{"compound": "Ba3SiO5", "space_group": "I4/mcm", "system": "Mg substituting for Si, 1 in 4", "method": "r²SCAN", "total spin magnetic moment of the cell [μ_B]": 2, "maximum site-projected spin moment [μ_B]": 0.274}
{"compound": "AcGaF₆", "space_group": "R3̄m, #166", "system": "neutral F vacancy, 24-site supercell", "method": "GGA-PBEsol", "total spin magnetic moment of the cell [μ_B]": 1, "maximum site-projected spin moment [μ_B]": 0.174}
{"compound": "layered hexagonal MgMoN₂", "system": "Mn at the Mg position, doped with 12.5% manganese", "method": "r²SCAN+rVV10", "total spin magnetic moment of the cell [μ_B]": 5, "maximum site-projected spin moment [μ_B]": 4.107}
{"compound": "delafossite LaCuO₂", "space_group": "R3̄m, #166", "system": "W at the La position, site fraction 1/8", "method": "r²SCAN", "total spin magnetic moment of the cell [μ_B]": 3}
{"compound": "TeOF2", "space_group": "Pca21", "system": "N substituting for O, 12.5% N", "method": "PBEsol+D3(BJ)", "total spin magnetic moment of the cell [μ_B]": 1, "maximum site-projected spin moment [μ_B]": 0.298}
{"compound": "BaBe2ZnB2O6F2", "space_group": "P-3", "system": "N substituting for O, 16.7% N", "method": "N12", "total spin magnetic moment of the cell [μ_B]": 1, "maximum site-projected spin moment [μ_B]": 0.612}
{"compound": "MgLa₂GeO₆", "space_group": "R3̄, #148", "system": "Pb at the La position, site fraction 1/6", "method": "MS0", "total spin magnetic moment of the cell [μ_B]": 1, "maximum site-projected spin moment [μ_B]": 0.202}
{"compound": "Ba₂LaRuO₆", "space_group": "R3̄, #148", "system": "neutral O vacancy, 30-site supercell", "method": "GGA-PBEsol", "remark": "not the ground state", "total spin magnetic moment of the cell [μ_B]": 7, "maximum site-projected spin moment [μ_B]": 1.424}
{"compound": "Mg₆TiO₈", "space_group": "Fm3̄m, #225", "system": "Ga at the Mg position, site fraction 1/24", "method": "r²SCAN+rVV10", "total spin magnetic moment of the cell [μ_B]": 1, "maximum site-projected spin moment [μ_B]": 0.336}
{"compound": "CuMoO₄-III", "space_group": "P1̄, #2", "system": "Ti at the Cu position, site fraction 1/4", "method": "r²SCAN", "remark": "not the ground state", "total spin magnetic moment of the cell [μ_B]": 1, "maximum site-projected spin moment [μ_B]": 0.342}
{"compound": "InGa4BP6", "space_group": "P1", "system": "neutral P vacancy (site 4 of 6), 24-atom cell", "method": "EV93", "remark": "doubtful", "total spin magnetic moment of the cell [μ_B]": 0.440, "maximum site-projected spin moment [μ_B]": 0.054}
{"compound": "alpha-GeTe", "space_group": "R3m", "system": "Co substituting for Ge, 1 in 16", "method": "r²SCAN+rVV10", "total spin magnetic moment of the cell [μ_B]": 3, "maximum site-projected spin moment [μ_B]": 2.345}
{"compound": "Cs₃ClBr₂", "space_group": "P3̄m1, #164", "system": "neutral Cs vacancy (next to 3 Br and 3 Cl), 24-site supercell", "method": "r²SCAN", "total spin magnetic moment of the cell [μ_B]": 0.997, "maximum site-projected spin moment [μ_B]": 0.177}
{"compound": "MgCdSSe", "space_group": "Pmc2₁, #26", "system": "Bi at the S position, site fraction 1/8", "method": "r²SCAN", "total spin magnetic moment of the cell [μ_B]": 1, "maximum site-projected spin moment [μ_B]": 0.334}
{"compound": "WMo₃SSe₇", "space_group": "P3m1, #156", "system": "neutral Mo on the Se site (site 3 of 7), 36-site supercell", "method": "GGA-PBEsol", "total spin magnetic moment of the cell [μ_B]": 2, "maximum site-projected spin moment [μ_B]": 1.899}
{"compound": "Mg₂MnO₃", "space_group": "C2/m, #12", "system": "In at the Mg position, site fraction 1/8", "method": "r²SCAN+rVV10", "remark": "doubtful", "total spin magnetic moment of the cell [μ_B]": 0.026, "maximum site-projected spin moment [μ_B]": 4.236}